Calculated properties

An O atom (bonded to 2 Ga and 1 Zn; 3.43 Å from the defect) at an O vacancy (charge +2; the missing O was bonded to 2 Ga and 2 Zn; nearest metals Ga at 2.0 Å, Zn at 2.4 Å, Ga at 2.8 Å, Zn at 2.9 Å and Zn at 3.3 Å) in non-crystalline In–Ga–Zn oxide with [In]:[Ga]:[Zn] = 1:4:1 was studied in LAK on r2SCAN geometries (remark: such values missed their lab check; a learned potential made the glass), where its quadrupole coupling C_Q of ¹⁷O equals 3.04 MHz. Within LAK on r2SCAN geometries, an O atom (bonded to 3 Ga; 3.68 Å from the defect) at an O vacancy holding one H (charge -1; as H on metal; the missing O was bonded to 3 Ga; nearest metals Ga at 1.4 Å, Ga at 1.5 Å, Ga at 2.6 Å, Ga at 2.8 Å and Ga at 3.4 Å) in glassy Ga2O3 (remark: such values missed their lab check; a learned potential made the glass; the structure isn't a minimum in HSE06; metals trap two of the electrons) is found to have a quadrupole coupling C_Q of ¹⁷O of 3.71 MHz. One impact of a neutral 35 eV Ar atom on single free-standing layer of hexagonal BN (incident along the normal, aimed at a point 0.1 Å from the middle of the widest gap between the top atoms, on a line that passes 1.35 Å from N at the top and 1.38 Å from B at the top, slab at 0 K, depths below the host's highest atom, negative above it) was studied in r2SCAN molecular dynamics (remark: one trajectory, not a mean), where its depth of the projectile (at 1 fs) equals -3.22 Å, its depth of the projectile (at 6 fs) equals -2.57 Å, its depth of the projectile (at 11.1 fs) equals -1.92 Å, its depth of the projectile (at 16.6 fs) equals -1.28 Å, its depth of the projectile (at 19.2 fs) equals -1.03 Å and its depth of the projectile (at 26.3 fs) equals -0.58 Å. Within DD-r2SCAN, hydrogen at an interstitial site adjacent to an yttrium atom occupying a hafnium lattice site in monoclinic HfO2 (space group P21/c, no. 14) (spin magnetic moments of 1 and 0 μB in charge states -1 and -2, respectively, metastable in charge state -2) (remark: one charge is never the lowest (negative U); a lower electronic state was found; the pair isn't bound at some charges; the host also self-traps holes; such values missed their lab check) is found to have a vertical emission energy if radiative (hole capture at charge -2) of 5.47 eV. Antisite silicon on the nitrogen sublattice adjacent to a hafnium atom occupying a silicon lattice site in β-Si3N4 (ground-state structure at each charge state q) was studied in HSE06 (remark: the supercell may bias an open shell's anisotropy; not checked against measurements), where its lowest principal value of the elastic dipole (positive if it expands the crystal) (charge 0) equals 14.9 eV, its middle principal value of the elastic dipole (positive if it expands the crystal) (charge 0) equals 18.0 eV and its highest principal value of the elastic dipole (positive if it expands the crystal) (charge 0) equals 34.9 eV. a 2-atom Sb cluster on Pt(111) (lowest form found, unreacted with the surface) was studied in RPBE (remark: the same calculation in r2SCAN+rVV10 missed its lab check), where its binding energy per atom against isolated adatoms (positive if bound) equals -0.23 eV, its energy to detach one atom as an isolated adatom equals -0.47 eV and its binding energy per atom against free atoms (positive if bound) equals 3.95 eV. In/RuAl(110) (single adatom, bare surface) was studied in rev-vdW-DF2, where its distance to the nearest Ru atom (at its lowest site) equals 2.71 Å, its height above the clean surface's outermost atom (at its lowest site) equals 2.23 Å, its Bader charge (at its lowest site) equals 0.30 e and its magnitude of its Hirshfeld spin moment (at its lowest site) equals 0.00 μB. A Ga atom (in C4H10Ga; bonded to 2 C, and to 2 Ge of the surface) of reacted GaEt3 (split into C4H10Ga (on Ge) and C2H5 (on Ge)) on bare Ge(100), with buckled dimers (p(2×2)) (coverage 0.78 per nm²) was studied in HSE06 ΔSCF on r2SCAN+rVV10 geometries (remark: its lab check passed, but had no case like this; its calibration, in a metal, may not carry over; other products may be lower), where its core-level Ga 2p3/2 binding energy (from the vacuum level of the adsorbate-free surface, calibrated to one measured line) equals 1120.93 eV. an adatom of oxygen on the (0001)-oriented titanium surface (O at 1.9 at./nm², strongest binding site) was studied in rev-vdW-DF2 (remark: magnetic, but relaxed without spin), where its largest displacement of a host atom equals 0.16 Å and its strain energy of the host lattice equals 0.09 eV. A titanium atom occupying a lanthanum lattice site in hexagonal La2O3 (space group P-3m1, no. 164) (charge +2, spin 1/2, about Cs symmetry, nucleus: La with 7 O at 2.35 to 2.83 Å, 4.98 Å from the atom with the most spin, mean of 2 alike) was studied in HSE06 (remark: the isotropic part lacks core polarization), where its isotropic ¹³⁹La hyperfine coupling a equals 1.88 MHz and its axial ¹³⁹La hyperfine coupling b (A∥ = a + 2b) equals 0.61 MHz. Mg substituting for Ga at the Ga core of a 30° Shockley partial in GaSb (gallium antimonide) (space group F-43m, no. 216) (Burgers vector 1/6⟨112⟩, line along ⟨110⟩, glide plane (111), core structure: glide set, with its core atoms paired along the line, one defect per 17.3 Å of line) was studied in dielectric-dependent r2SCAN hybrid on r2SCAN geometries (remark: the same calculation in r2SCAN missed its lab check in Si; includes the potential of a charged line, which depends on the cell; an electronic state is unsure), where its binding energy to the dislocation (positive if they attract, charge -1) equals 0.22 eV. the reaction Sc(Me-amd)Cp2* → Sc(cyclo[CCHCHCHCH])(Me-amd)(Cp)* + H* on Al/Sc-terminated Al3Sc(111) precovered with 2.0 (Cp) per nm² (2.03 nm² cell, Me-amd: N,N'-dimethylacetamidinate) was studied in r2SCAN+rVV10//rev-vdW-DF2 (remark: the same calculation in rev-vdW-DF2 missed its lab check on clean surfaces' barriers; any barrier to entering the layer is left out), where its energy of the transition state relative to the gas-phase reactant equals 0.32 eV.